formula, symmetry, method, average of the 3 shortest interatomic distances from the In site [Å]
InB3N4, C2/m, r2SCAN+D3(BJ), 2.124
InB5N4P2, Cm, rev-vdW-DF2, 2.051
InB5N6, Cm, rev-vdW-DF2, 2.118